- Pd7Al3 (space group P-1), Hg substituting for Al (10-fold site), 1 in 9: BEEF-vdW DOS near E_F (about ±0.4 eV) 0.317 states/eV per atom
- Y2ZrN3 (space group I4/mmm, no. 139), scandium-on-yttrium substitution (Sc_Y), 1 out of 10: BEEF-vdW DOS near E_F (about ±0.4 eV) 0.194 states/eV per atom
- RhIr2Te6 (space group C2/m), Bi substituting for Te (next to 3 Ir), 4.17% Bi: PBEsol DOS near E_F (about ±0.4 eV) 0.309 states/eV per atom
- TaNbW2S8 (space group P-6m2, no. 187), antimony-on-sulfur substitution (Sb_S) (site 2 of 4), 1 out of 24: GFN1-xTB (tight binding) DOS near E_F (about ±0.4 eV) 0.579 states/eV per atom
- CrPd2Ag (space group P4/mmm): HISS (remark: doubtful: the run may have ended in a false, metastable or unconverged electronic or spin state) DOS near E_F (about ±0.4 eV) 0.407 states/eV per atom, spin polarisation near the Fermi level 47.89 %, highest spin magnetic moment among all atomic sites 4.109 μ_B
- V5CAs3 (space group P63/mcm, no. 193), manganese-on-vanadium substitution (Mn_V) (8-fold site), 1 out of 20: r²SCAN DOS near E_F (about ±0.4 eV) 0.711 states/eV per atom, spin polarisation near the Fermi level 15.59 %, net spin magnetization integrated over the cell 9.238 μ_B, highest spin magnetic moment among all atomic sites 3.309 μ_B
- La2Ga2Sn (space group P4/mbm, no. 127): HSE06 DOS near E_F (about ±0.4 eV) 0.417 states/eV per atom
- NbIr (space group P4/mmm), Ca substituting for Ir, 1 in 16: HSE06 DOS near E_F (about ±0.4 eV) 0.568 states/eV per atom
- pentatitanium trisilicide (Ti5Si3) (space group P63/mcm, no. 193): r2SCAN-L DOS near E_F (about ±0.4 eV) 0.704 states/eV per atom
- YMn4Al8 (space group I4/mmm), Fe substituting for Mn, 25% Fe: HSE06 DOS near E_F (about ±0.4 eV) 0.337 states/eV per atom, spin polarisation near the Fermi level -36.15 %, net spin magnetization integrated over the cell 12.67 μ_B, highest spin magnetic moment among all atomic sites 3.843 μ_B
- CrRu3Al2 (space group Cmmm, no. 65): PBEsol DOS near E_F (about ±0.4 eV) 0.623 states/eV per atom, spin polarisation near the Fermi level 36.30 %, highest spin magnetic moment among all atomic sites 0.922 μ_B
- MgRh2Si (space group P4/mmm, no. 123): HSE03 DOS near E_F (about ±0.4 eV) 0.292 states/eV per atom
- TiMoC (space group R3m, no. 160), nitrogen-on-carbon substitution (N_C) (site 2 of 2), 1 out of 8: WC DOS near E_F (about ±0.4 eV) 0.732 states/eV per atom
- Ti4Ru3Cu (space group Pmmm, no. 47), tantalum-on-titanium substitution (Ta_Ti) (next to 4 Cu and 4 Ru), 1 out of 16: rev-vdW-DF2 DOS near E_F (about ±0.4 eV) 0.580 states/eV per atom
- La2Pd4As3Te (space group P-4m2, no. 115): PBEsol DOS near E_F (about ±0.4 eV) 0.464 states/eV per atom
- Ag5Cu6Al (space group Cm, no. 8), neutral vacancy on the copper sublattice (V_Cu) (site 5 of 6), 36-atom simulation cell: HISS DOS near E_F (about ±0.4 eV) 0.218 states/eV per atom
- Hf2NbAl (space group P4/mmm, no. 123), neutral niobium antisite on the hafnium site (Nb_Hf), 32-atom simulation cell: r²SCAN DOS near E_F (about ±0.4 eV) 0.870 states/eV per atom
- Sc2As (space group P-62m, no. 189), neutral carbon interstitial (C_i), 27-atom simulation cell: PBEsol DOS near E_F (about ±0.4 eV) 1.006 states/eV per atom
- Sr2AuAg3Al4 (space group C222, no. 21), indium-on-aluminum substitution (In_Al) (site 2 of 3), 1 out of 12: r²SCAN DOS near E_F (about ±0.4 eV) 0.448 states/eV per atom
- TaNbMo4P6 (space group P-6m2, no. 187), neutral vacancy on the molybdenum sublattice (V_Mo) (site 1 of 2), 48-atom simulation cell: r2SCAN+SOC DOS near E_F (about ±0.4 eV) 0.408 states/eV per atom
- ZnCdAs8 (space group P-1, no. 2): r²SCAN DOS near E_F (about ±0.4 eV) 0.063 states/eV per atom
- Ru5AuGa6 (space group Immm, no. 71): TM DOS near E_F (about ±0.4 eV) 0.473 states/eV per atom
- Sc8GeAs5 (space group I-4), neutral Sc vacancy (site 2 of 2), 28-atom cell: optB88-vdW DOS near E_F (about ±0.4 eV) 0.775 states/eV per atom
- ScNi2Al3 (space group P63/mmc, no. 194), copper-on-nickel substitution (Cu_Ni), 1 out of 16: r2SCAN-L DOS near E_F (about ±0.4 eV) 0.426 states/eV per atom
- SrMg5 (space group P4/mmm): HSE03 DOS near E_F (about ±0.4 eV) 0.440 states/eV per atom
- TaW3S3Se5 (space group Pm), neutral Se-on-S antisite (site 1 of 3), 24-atom cell: r2SCAN-L DOS near E_F (about ±0.4 eV) 0.288 states/eV per atom
- HfTi2Ni2Si3 (space group Pm, no. 6), neutral hafnium antisite on the nickel site (Hf_Ni) (3-fold site), 32-atom simulation cell: WC DOS near E_F (about ±0.4 eV) 0.722 states/eV per atom
- La2Ni3PtGe4 (space group C222, no. 21), arsenic-on-germanium substitution (As_Ge) (site 1 of 3), 1 out of 12: r2SCAN+SOC DOS near E_F (about ±0.4 eV) 0.578 states/eV per atom
- XA-type Mn2CoGa, aluminum-on-cobalt substitution (Al_Co), 1 out of 8: r²SCAN DOS near E_F (about ±0.4 eV) 0.401 states/eV per atom, spin polarisation near the Fermi level -9.19 %, net spin magnetization integrated over the cell 67.72 μ_B, highest spin magnetic moment among all atomic sites 3.834 μ_B
- Pb2CdSSe2 (space group I4mm), neutral S-on-Cd antisite, 30-atom cell: PBEsol DOS near E_F (about ±0.4 eV) 0.273 states/eV per atom
- Ca2Pd3Al4Ge (space group P-4m2, no. 115), silicon-on-aluminum substitution (Si_Al) (site 3 of 3), 12.5% Si substitution: PBEsol DOS near E_F (about ±0.4 eV) 0.442 states/eV per atom
- Ba2Ca4AlPb (space group P-1): PBEsol DOS near E_F (about ±0.4 eV) 0.866 states/eV per atom, BaCa2Al–BaCa2Pb mixing energy (Cmcm endmembers as reference) 2.369 meV per atom